First-principles data

antipolar o-HfO₂ (Pbca) with 12.5% of cation sites occupied by Al and 6.25% by Mo, unstressed, disorder represented by a single Hf₂₆Al₄Mo₂O₆₄ quasirandom cell by LDA (remark: not checked against measurements) → shortest edge of the pseudocubic cell 4.903 Å, middle edge of the pseudocubic cell 4.958 Å, longest edge of the pseudocubic cell 5.128 Å
Cu-Al compound Cu₂Al₃ (space group P-3m1), free-standing (11-20) slab, 1.43 nm thick,, 7 atomic layers thick, [1-100] transport direction, T = 300 K by PBEsol on rescaled r2SCAN geometries (remark: not checked against measurements) → ballistic conductance per width (Fermi level shifted by -0.2 eV) 10.8 G₀/nm, ballistic conductance per width (Fermi level shifted by -0.1 eV) 9.96 G₀/nm, ballistic conductance per width (Fermi level shifted by +0.1 eV) 9.28 G₀/nm, ballistic conductance per width (Fermi level shifted by +0.2 eV) 9.68 G₀/nm
Al(N(CH3)2)2(Me-amd) adsorbed on Al/Cu-terminated η2-CuAl(001) (axes b < c < a), Me-amd: N,N'-dimethylacetamidinate by r2SCAN+rVV10//rev-vdW-DF2 (remark: the same calculation in rev-vdW-DF2 missed its lab check on binding energies) → harmonic free energy of adsorption at 10 Pa (200 °C) -1.45 eV, harmonic free energy of adsorption at 10 Pa (300 °C) -1.07 eV, harmonic free energy of adsorption at 10 Pa (400 °C) -0.69 eV
amorphous InZnO_x (In/Zn = 1/5), Zn atom (bonded to 3 O and 1 H; to 4 O without the defect; 1.67 Å from the defect) at an O vacancy with one H 2.3 Å away (charge -1; as H on metal; the missing O was bonded to 1 In and 4 Zn; the metals nearest to the vacant site are Zn at 1.5 Å, Zn at 1.7 Å, Zn at 2.0 Å, Zn at 2.4 Å and In at 2.4 Å) by r²SCAN (remark: such values missed their lab check; a learned potential made the glass; it may ionize in a larger cell; metals trap two of the electrons, and in HSE06 such forms are almost never as stable as charge +1) → quadrupole coupling C_Q of ⁶⁷Zn 20.1 MHz, field-gradient asymmetry η 0.78
monoclinic HfO2 (space group P21/c), La on Hf's site next to Si on Hf's site, charge 0, spin 1/2, about C1 symmetry, nucleus: Si with 5 O at 1.67 to 1.84 Å, part of the defect, 2.99 Å from the atom with the most spin by PBEsol on HSE06 geometries (remark: a lower, rearranged state exists) → net spin on the atom (in its Voronoi cell) -0.002 electrons
Cl diffusion along the coincidence interface of Cu(001) with TiN(001), coincidence-site match of 13:9 surface cells, θ = 33.7°, TiN strain 1.5%, 1.5% by PBEsol (remark: the same calculation in r2SCAN missed its lab check; an idealized interface) → migration barrier of the pair of substitutional Cl and a vacancy on Cu sites (along [110]) 0.92 eV, migration barrier of the pair of substitutional Cl and a vacancy on Cu sites (along [-110]) 0.92 eV
corundum (aluminum oxide), nitrogen-for-oxygen substitution next to a magnesium-for-aluminum substitution, charge +1, C1 symmetry, local vibrational mode: the only one, mainly a stretch of O-N by RPBE at r2SCAN's lattice (remark: its lab check passed, but had no case like this; may lie within the host's longitudinal optical band) → harmonic wavenumber 866 cm-1
InAlP2 (space group P-4m2), interstitial Ti by r2SCAN with HSE06 band edges (remark: a lower state may be missing; less sure for a partly filled d or f shell; an unsure finite-size correction; a charge may not be stable) → transition level above valence band (+3/+2) 0.62 eV, transition level below conduction band (+3/+2) 1.65 eV
α-quartz silicon dioxide, interstitial potassium atom, charge 0, spin 1/2, about C1 symmetry, nucleus: K with 7 O at 2.40 to 2.76 Å, part of the defect, 2.93 Å from the atom with the most spin by r2SCAN on HSE06 geometries (remark: this charge is never the stable one) → quadrupole coupling eQVzz/h of ³⁹K -5.25 MHz, net spin on the atom (in its Voronoi cell) 0.003 electrons
Cl/Al(110) at a coverage of 4.4 atoms/nm², recoil ejection of Al from the surface, outward normal recoil of Al (7 Al-Al, 2 Al-Cl surface bonds, depth 2.12 Å below the top atom), cell area 0.90 nm², 0 K by r2SCAN molecular dynamics (remark: not checked against measurements) → outward kinetic energy left to the Al once it has escaped (estimated after a recoil of 10.26 eV) 0.17 eV, outward kinetic energy left to the Al once it has escaped (estimated after a recoil of 11.05 eV) 0.36 eV, outward kinetic energy left to the Al once it has escaped (estimated after a recoil of 12.81 eV) 1.61 eV, outward kinetic energy left to the Al once it has escaped (estimated after a recoil of 14.76 eV) 3.99 eV
bromine-doped ZnSe (F-43m) with a dopant concentration of 6.9×10²⁰ atoms/cm³ (3.12% of the selenium replaced), periodically repeated neutral dopants, lattice constants fixed at the undoped r2SCAN values, no SOC by r²SCAN (remark: the same calculation in HSE06 missed its lab check) → computed change in the band gap on doping (between the host-like band edges) -0.005 eV
AlN (aluminum nitride), interstitial nitrogen next to an yttrium-for-aluminum substitution, charge +1, spin 1, about C1 symmetry, nucleus: Al with 4 N at 1.84 to 1.88 Å, 2.75 Å from the atom with the most spin by r2SCAN on HSE06 geometries (remark: the isotropic part lacks core polarization) → isotropic ²⁷Al hyperfine coupling a 29.7 MHz, axial ²⁷Al hyperfine coupling b (A∥ = a + 2b) 5.07 MHz
non-polar orthorhombic (Pbcn) HfO2 with Si on 3.12% of the cation sites and Ti on 3.12% of the cation sites, stress-free, one quasi-random Hf30SiTiO64 cell by HSE06 on r2SCAN+rVV10 geometries (remark: not checked against measurements) → computed band gap (counting any defect levels) 5.17 eV
adsorbate-free Pd(111), Al atom (in C2H6Al; bonded to 2 C, and to 3 Pd of the surface) of the adsorbed product of the step AlMe3 → AlMe2* + Me*, surface concentration Γ = 0.95 nm⁻² by PBEsol ΔSCF on r2SCAN+rVV10 geometries (remark: not checked against measurements; the product may have lower forms) → core-level Al 2p3/2 binding-energy shift (relative to Al bonded to 3 C in gaseous AlMe3, after adding the adsorbate-free surface's work function) -1.34 eV
H_O in a-InMgO (In:Mg = 5:1), Fermi energy set to the CBM, with respect to ½O₂ and ½H₂ by HSE06 (remark: a learned potential made the glass; not checked against measurements) → standard deviation over sites of the formation energy (charge +1) 0.33 eV
metal-ferroelectric-metal stack of (111)-oriented Pca2_1 Hf₀.₅Zr₀.₅O₂ and Pt(111) electrodes at zero bias, 6 cation planes thick, ordered alloy, fcc Pt strained to fit the film, abrupt single-domain model, polarization counted from cubic fluorite, with Si in place of all the outermost cations at its top interface, polarized away from the top interface by LDA on r2SCAN+rVV10 geometries (remark: not checked against measurements; an electrode reconstructed; rough, as the potential in the film isn't linear; the film became distorted at an interface; an electrode reconstructed in the reference capacitor) → shift of the top interface's electron barrier from the stoichiometric interface's 1.05 eV